First-principles data

According to r2SCAN+rVV10, BaSn2Sb2 [#166] has a 450 nm reflectance of 58 %, a 550 nm reflectance of 58 %, a 633 nm reflectance of 52 % and a 650 nm reflectance of 51 %.
According to r²SCAN, Zr2AgGe2 [#127] has a bulk resistivity times mean free path along the axis where the product is largest of 59.3 ×10⁻¹⁶ Ω m².
At the r²SCAN level, Hf2Rh9Sn [P4/mmm] shows a colour parameter L* of 80, a color coordinate a* of 10, a b* of 2 and a CIELAB chroma C* of 10.
According to HSE06, CuMnVO4 [#63] has a maximum magnitude of the atomic-sphere moment μ(Mn) of 4.24 μ_B.
According to r2SCAN+rVV10 shifted to the HSE06 gap, MgIn2Se4 [#2] has a calculated absorption onset energy minus bandgap of 0.23 eV, a photon energy at which the direct absorption coefficient reaches 10 μm⁻¹ of 3.05 eV, an α_dir(589 nm) of 1.6 per μm and an ideal solar cell efficiency for a 0.5 μm thick absorber with direct absorption only of 18.6 %.
According to r²SCAN, LaPdCuGe2 [#129] has a Cu–Ge nearest-neighbor distance of 2.50 Å, a Pd–Ge nearest-neighbor distance of 2.52 Å and a La–Ge nearest-neighbor distance of 3.27 Å.
According to r²SCAN, AgPdSe4 [P2/m] has an optical absorption per unit volume of a small spherical particle in water between 400 and 700 nm of 20 μm²/μm³ and an optical absorption per unit volume of a small spherical particle in water between 700 and 1350 nm of 4.7 μm²/μm³.
According to r²SCAN, dolomite-type SrSn(BO3)2 [#148] has a bulk modulus of 118 GPa.